| Formula | Functional | Remark | Thermochemical threshold energy at 0 K [eV] |
|---|---|---|---|
| the gas-phase dissociative electron attachment e⁻ + IrCp(CO)(OH2) → IrCp(CO)⁻ + H2O | ωB97M-V//ωB97X-D3(BJ) | not checked against measurements | -0.69 |
| electron-induced heterolytic cleavage NbFCl$_3$ → NbCl$_3$⁺ + F⁻ in the gas phase | ωB97M-V//ωB97X-D3(BJ) | not checked against measurements | 10.31 |